{"formula": "γ-zirconium monohydride", "sg": "No. 131", "case": "(201) face", "xc": "r2SCAN", "work function [eV]": 3.47}
{"formula": "sodium sulfite (Na₂SO₃)", "sg": "No. 147", "xc": "r²SCAN's bands fitted to HSE06's (with spin-orbit coupling)", "HSE06 band gap of the underlying bands, including spin–orbit coupling [eV]": 6.44}
{"formula": "BaGe₂P₂", "sg": "No. 105", "xc": "r2SCAN", "formation energy from the elements [eV atom⁻¹]": -0.63}
{"formula": "Al2V4O9", "sg": "P-3c1", "xc": "r2SCAN", "remark": "the magnetic order is undecided", "largest atomic magnetic moment [Bohr magnetons]": 1.49}